DFT results

We ran a learned potential on amorphous 28.1Al2O3-28.1La2O3-43.8SiO2 (mol%) and found that its density (d) is 4.164 g/cc, its number density is 70.57 atoms/nm³ and its ⟨CN_cation⟩ is 5.205.

When amorphous Ge40Te37S23 is calculated with r2SCAN with HSE06's shift (remark: a learned potential made the glass; this method failed a lab check: Tauc gap, between like materials), the calculated Tauc gap is 0.606 eV.

We ran r2SCAN+rVV10 on amorphous Ge7Se73S20 (remark: a learned potential made the glass) and found that its mass per unit volume is 3.813 g/cc, its Young's modulus (Y) is 11.2 GPa, its mean coordination number is 2.14, its average distance between bonded atoms is 2.310 Å and its ΔE_form is 0.0370 eV atom⁻¹.

When amorphous Si0.65Y0.18Ca0.17O0.747N0.662 is calculated with r2SCAN+rVV10 (remark: a learned potential made the glass), the mass per unit volume is 3.335 g/cc, the Young's modulus (Y) is 121 GPa, the ⟨CN_cation⟩ is 4.86, the average distance between bonded atoms is 2.028 Å and the ΔE_form is -2.29 eV atom⁻¹.

When amorphous 94.2ZrO2-5.8Y2O3 (mol%) is calculated with r²SCAN (remark: a learned potential made the glass), the static dielectric constant is 24.3.

We ran r²SCAN on amorphous Ge22In13Te42Se23 (remark: a learned potential made the glass) and found that its static dielectric constant is 21.9.

When amorphous 39.4In2O3-42.5SnO2-11Ga2O3-7.1Al2O3 (mol%) is calculated with r2SCAN+rVV10 (remark: a learned potential made the glass), the mass per unit volume is 6.250 g/cc, the Young's modulus (Y) is 111 GPa, the ⟨CN_cation⟩ is 5.36, the average distance between bonded atoms is 2.067 Å and the ΔE_form is -1.92 eV atom⁻¹.

When amorphous 97.4SiO2-2.6Y2O3 (mol%) is calculated with r2SCAN with HSE06's shift (remark: a learned potential made the glass), the calculated Tauc gap is 6.84 eV and the RI at 633 nm is 1.500.